Computed values

Task: estimate the HSEsol result for the (11-20) surface of CdHgSSe in P3m1 (6.3 Å film).
Answer: ionization energy 6.33 eV

Q: What does DFT (r2SCAN) give for substitutional nickel on the iron site in Fe4 Mn1 O8 Zn1 in F-43m, #216 (1 out of 8)?
A: The M_tot per cell is 46 Bohr magnetons and the max. atomic spin moment m_s is 4.081 Bohr magnetons.

Task: estimate the LDA+U result for substitutional tin on the vanadium site in palmierite-type strontium orthovanadate (25% Sn substitution) (remark: doubtful: the cell's symmetry or starting geometry may have kept it from a lower structure).
Answer: computed gap between the highest occupied and lowest unoccupied levels 0.000 eV

Q: What does DFT-PBEsol give for substitutional iodine on the sulfur site in Be1 Cu2 S4 Si1 in I-42m, #121 (1 out of 20)?
A: The M_tot per cell is 1 Bohr magnetons and the max. atomic spin moment m_s is 0.212 Bohr magnetons.

Q: What does vdW-DF-cx give for the (11-20) surface of Ba1 P2 Zr1 in R-3m, #166 (5.9 Å thick film) (remark: doubtful: it includes the strain energy of another functional's geometry)?
A: The γ_surf is 1.20 J/m^2.

Task: estimate the WC result for the (0001) surface of magnesium boron nitride in P63/m, #176 (6.7 Å thick film).
Answer: computed VBM–CBM gap 2.02 eV

Task: estimate the DFT (LDA) result for Al4 Ir3 in R-3m, #166.
Answer: D(E) averaged from about 0.2 eV below to about 0.2 eV above E_F 0.425 states/eV per atom

Q: What does HSE03 give for the (110) surface of Co1 Pt2 in I4/mmm, #139 (7.6 Å thick film)?
A: The computed VBM–CBM gap is 0.00 eV.

Task: estimate the DFT (LDA) result for substitutional antimony on the arsenic site in As1 Ir1 Te1 in P213, #198 (1 out of 8) (remark: doubtful: it includes the strain energy of another functional's geometry).
Answer: substitutional energy 0.38 eV

Task: estimate the DFT (r2SCAN) result for the (10-10) surface of CaAg2Ga in R-3m (7.8 Å film).
Answer: D(E) averaged from about 0.2 eV below to about 0.2 eV above E_F 0.544 states/eV per atom

Q: What does DFT (r2SCAN) give for the (110) surface of Mn4 Ti5 W1 in P4/mmm, #123 (4.2 Å thick film) (remark: doubtful)?
A: The D(E) averaged from about 0.2 eV below to about 0.2 eV above E_F is 0.931 states/eV per atom, the electron spin polarization in an energy window around E_F is -17.02 % and the max. atomic spin moment m_s is 3.251 Bohr magnetons.

Task: estimate the DFT-PBEsol result for BaNiSn in P213.
Answer: cell volume per atom 26.8 Å^3/atom

Task: estimate the DFT-PBEsol result for HfTi2Zn3 in P4/mmm (remark: without LO-TO splitting).
Answer: highest-frequency Γ mode without LO–TO splitting 247 1/cm

Task: estimate the hybrid DFT (HSE06) result for a neutral sodium vacancy defect in Br4 Na1 Tl3 in Cmmm, #65 (32-site supercell, all Δμ = 0 relative to the elemental phases) (remark: doubtful: it includes the strain energy of another functional's geometry).
Answer: energy of formation 3.59 eV

Task: estimate the optB88-vdW result for substitutional zinc on the gold site in Au1 Ba2 Ca1 in P4/mmm, #123 (1 out of 8).
Answer: D(E) averaged from about 0.4 eV below to about 0.4 eV above E_F 1.014 states/eV per atom

Q: What does PBEsol0 give for neutral gallium on the indium site (site 3 of 3) in As1 Ga4 In3 Sb6 in P1, #1 (28-atom supercell)?
A: The computed width of the largest electronic gap close to E_F is 0.831 eV and the computed gap between the highest occupied and lowest unoccupied levels is 0.831 eV.

Q: What does hybrid DFT (HSE06) give for the (010) surface of O4 Ta1 Ti1 in P2/c, #13 (16.9 Å thick film)?
A: The max. atomic spin moment m_s is 0.763 Bohr magnetons.

Q: What does PET-OMat-S (machine-learned potential) give for La4Cu4AsP3 in Imm2?
A: The heat of formation is -1.00 eV per atom.

Task: estimate the rVV10 result for a 2D slab of H1 I1 Te1 Zr1 in R3m, #160 (2L).
Answer: computed VBM–CBM gap 0.58 eV

Task: estimate the PET-OMat-S+D3(BJ) (machine-learned potential) result for Al1 Mg1 Sb1 Te1 in Cm, #8.
Answer: Voigt–Reuss–Hill shear modulus 18.08 GPa, modulus of elasticity (Hill average) 47.75 GPa, ν_VRH 0.321, longitudinal wave velocity of the polycrystalline aggregate 4.121 km/s, transverse sound velocity v_t of the polycrystalline aggregate 2.117 km/s and Debye temperature from elastic wave velocities 224.8 K

Task: estimate the MACE-MPA-0 (machine-learned potential) result for a neutral boron vacancy defect (site 1 of 2) in johachidolite (CaAlB3O7) (48-site supercell, all Δμ = 0 relative to the elemental phases).
Answer: energy of formation 10.71 eV

Q: What does DD-PBE0 give for post-perovskite magnesium metasilicate?
A: The computed width of the largest electronic gap close to E_F is 8.569 eV and the computed gap between the highest occupied and lowest unoccupied levels is 8.569 eV.
When MgSiO3 (enstatite, Pbca) is measured, the band gap is 8.8 eV (300 K, normal-incidence specular reflectance).

Task: estimate the MACE-MPA-0 (machine-learned potential) result for Ba1 Mo1 O6 W1 in P312, #149.
Answer: Voigt–Reuss–Hill shear modulus 25.01 GPa, modulus of elasticity (Hill average) 67.53 GPa, ω_max(Γ) of the simulation cell 724.6 1/cm, ν_VRH 0.350, longitudinal wave velocity of the polycrystalline aggregate 4.348 km/s and transverse sound velocity v_t of the polycrystalline aggregate 2.089 km/s

Q: What does TASK give for Na3NbSe4 in I-43m?
A: The CBM effective mass is 1.10 m0.